Ag2ZnSnS4 (space group I-42m), I substituting for S, 1 in 16 by DFT (LDA) -> ΔE_sub 0.63 eV
NbCo4Cu (space group F-43m), Zn substituting for Co, 1 in 16 by hybrid DFT (HSE06) -> ΔE_sub -0.24 eV
A15 triniobium germanide, Re replacing Nb, sublattice concentration 1/24 by DFT-PBEsol -> ΔE_sub -0.11 eV
Ag2Ga2S3Te (space group C2, No. 5), Ge replacing Ga, sublattice concentration 1/8 by hybrid DFT (HSE06) (remark: doubtful: it includes the strain energy of another functional's geometry) -> ΔE_sub 2.19 eV
ScO2 (space group C2/m), Se substituting for O (next to 4 Sc), 1 in 16 by DFT (r2SCAN) -> ΔE_sub 6.54 eV
Sc2C (discandium carbide) (space group P-3m1, No. 164), vanadium replacing Sc, sublattice concentration 1/18 by hybrid DFT (HSE06) (remark: doubtful: it includes the strain energy of another functional's geometry) -> ΔE_sub 0.97 eV
Pd9Al2Bi (space group P4/mmm, No. 123), Sn replacing Bi, sublattice concentration 1/4 by DFT-PBEsol -> ΔE_sub -1.03 eV
Y3Ru2Au (space group P4/mmm, No. 123), Cd replacing Au, sublattice concentration 1/4 by r2SCAN+SOC -> ΔE_sub 1.18 eV
NbV4Fe5 (space group P4/mmm, No. 123), Co replacing Fe (14-fold site), sublattice concentration 1/20 by DFT-PBEsol -> ΔE_sub 0.18 eV
MgHg2Zn2Te5 (space group I-4m2, No. 119), Al replacing Mg, sublattice concentration 1/5 by hybrid DFT (HSE06) (remark: doubtful: it includes the strain energy of another functional's geometry) -> ΔE_sub 1.91 eV
Li5AuO4 (space group C2/m, No. 12), P replacing O, sublattice concentration 1/16 by MACE-MPA-0 (machine-learned potential) -> ΔE_sub 5.12 eV
In7NP6 (space group Cm, No. 8), Ge replacing In (site 3 of 7), sublattice concentration 1/21 by SG4 (remark: doubtful: it includes the strain energy of another functional's geometry) -> ΔE_sub 0.61 eV
Zr5Te6 (space group P-3m1, No. 164), Sc replacing Zr (site 4 of 4), sublattice concentration 1/15 by DFT-PBEsol -> ΔE_sub -0.58 eV
Y2AuAg3 (space group P4mm, No. 99), Ca replacing Y (next to 6 Ag and 4 Au), sublattice concentration 1/8 by DFT (r2SCAN) -> ΔE_sub 0.49 eV
cubic perovskite strontium titanium oxide, Si replacing O, sublattice concentration 1/24 by hybrid DFT (HSE06) (remark: doubtful: it includes the strain energy of another functional's geometry) -> ΔE_sub 11.84 eV
LiO8 (space group P-1, No. 2), Na replacing Li, sublattice concentration 1/4 by SOGGA (remark: doubtful: it includes the strain energy of another functional's geometry) -> ΔE_sub 0.23 eV